Task: estimate the PBE0-D3(BJ) on r2SCAN+rVV10 geometries result for the reaction Si-CH3 + HF → Si-F + CH4 of one molecule with one Si-CH3 bond in amorphous carbon-doped silicon oxide (SiCOH) with a methyl/Si molar ratio of one third (represented by Si$_{30}$C$_{10}$O$_{55}$H$_{30}$) (1.83 Å bond selected for a low-energy activated complex, first shell of 3 O and 1 C for the attacked Si, 3 H and 1 Si for the leaving C, Si–C–neighbor angles 109°, 111°, 113°) (remark: the glass is a bond-switching model).
Answer: theoretical band gap at Γ of the host cell before the molecule is added 8.08 eV, theoretical E$_{g}$ (supercell, Γ, pre-reaction complex) 8.06 eV, theoretical supercell bandgap at the Γ point in the transition state 8.10 eV and theoretical Γ-point band gap of the product supercell 8.02 eV

Task: estimate the PBE0-D3(BJ) on r2SCAN+rVV10 geometries result for the reaction Si-N + HF → Si-F + H-N of one molecule with one Si-N bond in amorphous Si4O5N2 (at one 1.71 Å bond picked as typical, with the attacked Si bonded to 1 O and 3 N, and the leaving N to 3 Si at angles of 113° and 119° to the bond) (remark: a learned potential made the glass; the attacked bond doesn't fully break).
Answer: theoretical supercell bandgap at the Γ point in the transition state 6.61 eV and theoretical Γ-point band gap of the product supercell 6.41 eV

Q: What does PBE0-D3(BJ) on r2SCAN+rVV10 geometries give for the reaction Si-O + HF → Si-F + H-O of one molecule with one Si-O bond in amorphous Si2N2O (at one 1.63 Å bond picked for a low transition state, with the attacked Si bonded to 3 O and 1 N, and the leaving O to 2 Si at an angle of 120° to the bond) (remark: a learned potential made the glass)?
A: The theoretical band gap at Γ of the host cell before the molecule is added is 5.91 eV and the theoretical E$_{g}$ (supercell, Γ, pre-reaction complex) is 5.92 eV.

Q: What does r2SCAN+rVV10 give for the reaction B-O + H2O → B-OH + H-O of one molecule with one B-O bond in amorphous Si$_{28}$B$_{6}$P$_{4}$O$_{75}$ (BPSG, 3 B : 2 P : 14 Si) (one representative 1.35 Å B–O bond in a 142° B–O–Si linkage, with 3 O ligands on the attacked B and 1 B and 1 Si on the leaving O) (remark: the glass is a bond-switching model)?
A: The theoretical band gap at Γ of the host cell before the molecule is added is 5.78 eV, the theoretical E$_{g}$ (supercell, Γ, pre-reaction complex) is 5.56 eV, the theoretical supercell bandgap at the Γ point in the transition state is 5.58 eV and the theoretical Γ-point band gap of the product supercell is 5.67 eV.